First-principles data

Compound, Case, Method, Remark, Electronic energy of the transition state relative to the separated reactants (Hf-O breaks) [kJ/mol]
H3O⁺-assisted aqueous hydrolysis of the Hf-O bond in the Hf silicate cluster HfF3-OSi(OH)3, "3 additional explicit water molecules, 1 M etchant, hydrolysis", ωB97M-V/SMD//B3LYP-D4, "this method missed its lab check; includes the metal's uptake of water; the metal may hold too few waters; forms with a further bridge, which can be much lower, were left out", -129.1